First-principles data

We ran r2SCAN+rVV10 on Cs<sub>2</sub>BeCrSe<sub>4</sub> in Fddd, #70 and found that its ΔE<sub>hull</sub> is 36 meV/atom, its atomization energy per atom is 3.57 eV atom⁻¹ and its ρ is 4.27 g/cc.

We ran HSE06 on NdYBr<sub>5</sub> in P2<sub>1</sub>/m, #11 (remark: 4f levels left out) and found that its theoretical band gap is 0.89 eV.

We ran r2SCAN on LaCuZn2Al in Imm2 and found that its L* value is 79, its CIELAB red-green coordinate a* is -2, its CIELAB b* is -3 and its CIELAB chroma is 3.

When CuSe<sub>3</sub>O<sub>9</sub> in Cc, #9 is calculated with r2SCAN+U, the cell volume per atom is 15.5 A^3/atom.

When In<sub>3</sub>VO<sub>6</sub> in R-3, #148 is calculated with r2SCAN+U, the electron occupation of the 5s subshell per indium atom is 0.5, the occupied In 5s band center relative to the valence band maximum is -6.58 eV, the electron occupation of the 5p subshell per indium atom is 0.7, the occupied In 5p band center relative to the valence band maximum is -4.86 eV, the electron occupation of the 3d subshell per vanadium atom is 3.0 and the occupied V 3d band center relative to the valence band maximum is -2.21 eV.

We ran r2SCAN on Nb3FeN in Cmcm and found that its cell volume per atom is 14.0 A^3/atom.

When Eu<sub>3</sub>RuO<sub>7</sub> in Cmcm, #63 is calculated with r2SCAN shifted to the HSE06 gap, the theoretical onset energy in excess of the band gap E<sub>g</sub> is 0.03 eV, the threshold energy for direct absorption of 10 per micrometer is 2.50 eV, the direct-transition absorption coefficient α(589 nm) is 0.00 per μm and the ideal PCE at 0.5 μm absorber thickness (direct transitions only) is 14.2 %.

When V<sub>12</sub>Au<sub>3</sub>Al in Pmmm, #47 is calculated with r2SCAN, the single-crystal elastic constant C44 is 63.0 GPa, the single-crystal elastic constant C55 is 62.9 GPa and the single-crystal elastic constant C66 is 64.0 GPa.

When Fr<sub>2</sub>Ag<sub>2</sub>ZrTe<sub>4</sub> in C222, #21 is calculated with r2SCAN+rVV10 shifted to the HSE06 gap, the refractive index in the long-wavelength limit is 2.50, the high-frequency dielectric constant is 6.26, the index of refraction n for 589 nm light is 2.80, the Δn (long-wavelength limit) is 0.046, the birefringence value (Δn) at λ = 589 nm is 0.067 and the threshold energy for direct absorption of 1 per micrometer is 2.55 eV.

We ran r2SCAN on Zr<sub>4</sub>CuAu in P4/mmm, #123 and found that its electron occupation of the 4d subshell per zirconium atom is 3.1, its normalized first moment of the occupied Zr 4d projected density of states about E<sub>F</sub> is -1.68 eV, its electron occupation of the 3d subshell per copper atom is 9.7, its normalized first moment of the occupied Cu 3d projected density of states about E<sub>F</sub> is -3.44 eV, its electron occupation of the 5d subshell per gold atom is 9.6 and its normalized first moment of the occupied Au 5d projected density of states about E<sub>F</sub> is -5.35 eV.

When ZrTiRh in Imma, #74 is calculated with r2SCAN, the plasma frequency is 3.32 eV, the v<sub>F</sub>,rms is 3.19 ×10⁵ m/s, the ρ·λ is 15.0 ×10⁻¹⁶ Ω m², the ħω_p,min is 3.23 eV, the plasma frequency along the direction where it is highest is 3.47 eV and the ρλ product along the best axis is 13.7 ×10⁻¹⁶ Ω m².

When Sr<sub>2</sub>NiPdIn<sub>4</sub> in Amm2, #38 is calculated with r2SCAN, the electron occupation of the 3d subshell per nickel atom is 9.0, the normalized first moment of the occupied Ni 3d projected density of states about E<sub>F</sub> is -1.47 eV, the electron occupation of the 4d subshell per palladium atom is 9.4, the normalized first moment of the occupied Pd 4d projected density of states about E<sub>F</sub> is -3.21 eV, the electron occupation of the 5s subshell per indium atom is 1.3 and the normalized first moment of the occupied In 5s projected density of states about E<sub>F</sub> is -5.61 eV.